Calculated properties

ScFeAl5 (space group P4/mmm), Mo substituting for Fe, 1 in 4 by SCAN (remark: doubtful: it includes the strain energy of another functional's geometry) -> substitution energy E_sub 1.4 eV
B3 ZnO, Cd substituting for Zn, site fraction 1/16 by HSE (remark: doubtful: it includes the strain energy of another functional's geometry) -> substitution energy E_sub 1.2 eV
Sc4 Zn1 (space group I4/mmm, No. 139), Cd substituting for Zn, site fraction 1/5 by GGA-PBEsol -> substitution energy E_sub 0.2 eV
Ba1 Cu1 Pt1 (space group P6̄m2, No. 187), La substituting for Ba, site fraction 1/8 by LDA (remark: doubtful: it includes the strain energy of another functional's geometry) -> substitution energy E_sub -0.6 eV
Ga1 Ir4 Mg1 Zn2 (space group P4/mmm, No. 123), Pb substituting for Ga, site fraction 1/4 by GGA-PBEsol -> substitution energy E_sub 2.3 eV
c-Hf₃N₄, Cu substituting for Hf, site fraction 1/12 by r²SCAN+rVV10 -> substitution energy E_sub 8.0 eV
Ga3 Hf3 Ta2 (space group P6₃/mcm, No. 193), Ge substituting for Ga, site fraction 1/12 by r²SCAN -> substitution energy E_sub -0.7 eV
Mg1 Pb3 S6 Sn2 (space group P3m1, No. 156), Se substituting for S (site 6 of 6), site fraction 1/18 by HSE (remark: doubtful: the cells may differ in a second way, such as a distortion that only some of them made, so their differences needn't come from the stated change) -> substitution energy E_sub -0.2 eV
Ge2 Sn1 Te4 (space group P1̄, No. 2), Bi substituting for Ge, site fraction 1/10 by LDA (remark: doubtful: it includes the strain energy of another functional's geometry) -> substitution energy E_sub -0.1 eV
Ga4As3Sb (space group Pmm2), Sn substituting for As (site 1 of 2), 1 in 12 by HSE (remark: doubtful: it includes the strain energy of another functional's geometry) -> substitution energy E_sub 1.7 eV
ordered Hf₀.₆Ti₀.₄C (space group C2/m, No. 12), Ag substituting for Ti, site fraction 1/6 by HSE (remark: doubtful: it includes the strain energy of another functional's geometry) -> substitution energy E_sub 7.7 eV
Ca3 O1 Si1 (space group Imma, No. 74), Cr substituting for Ca (11-fold site), site fraction 1/18 by GGA-PBEsol -> substitution energy E_sub 3.0 eV
As2 Pt1 Si3 (space group P1, No. 1), Ge substituting for Si (site 1 of 6), site fraction 1/18 by HSE (remark: doubtful: it includes the strain energy of another functional's geometry) -> substitution energy E_sub 0.3 eV
Pb3 S2 Sn2 Te3 (space group Cm, No. 8), In substituting for Sn (next to 3 S and 3 Te), site fraction 1/6 by PET-OMAD-S (machine-learned potential) -> substitution energy E_sub 0.1 eV
Ag1 In1 Zn4 (space group F4̄3m, No. 216), Cd substituting for Zn, site fraction 1/16 by HSE (remark: doubtful: it includes the strain energy of another functional's geometry) -> substitution energy E_sub 0.1 eV
Cs1 F4 Fe1 (space group P4/nmm, No. 129), Rb substituting for Cs (site 2 of 2), site fraction 1/4 by r²SCAN (remark: not the ground state) -> substitution energy E_sub 0.1 eV